DFT results

We ran rev-vdW-DF2//r2SCAN+rVV10 on phenol adsorbed on amorphous SiO2 with 4.1 OH per nm² (intact molecule, surface coverage 0.69 nm^-2) (remark: the same calculation in r2SCAN+rVV10 missed its lab check; one small patch, and a learned potential made the glass; the surface is metastable, as it has a lower form) and found that its adsorption energy (negative if bound) is -1.05 eV.
We ran rev-vdW-DF2//r2SCAN+rVV10 on ZrCp(NMe2)3 adsorbed on Si(111), with one H on each top Si atom (intact molecule, surface coverage 0.87 nm^-2) (remark: not checked against measurements) and found that its adsorption energy (negative if bound) is -0.58 eV.